First-principles data

indium orthoniobate (space group P2/c, No. 13) was studied in AK13, where its theoretical largest E_g near the Fermi energy equals 3.768 eV and its theoretical highest occupied to lowest unoccupied eigenvalue gap equals 3.768 eV.